First-principles data

| Compound | Case | Theory | Remark | Thermochemical threshold energy at 0 K [eV] |
|---|---|---|---|---|
| the gas-phase dissociative ionization e⁻ + In(NCO)3 → In(NCO)2 + NCO⁺ + 2 e⁻ | - | B2GP-PLYP-D3(BJ)//ωB97X-D3(BJ) | not checked against measurements | 15.33 |
| gas-phase dissociative ionization e⁻ + Ru(PhEt)(cod) → Ru(cod) + PhEt⁺ + 2 e⁻ | PhEt: ethylbenzene, cod: 1,5-cyclooctadiene | r2SCAN-D4//ωB97X-D3(BJ) | not checked against measurements | 10.98 |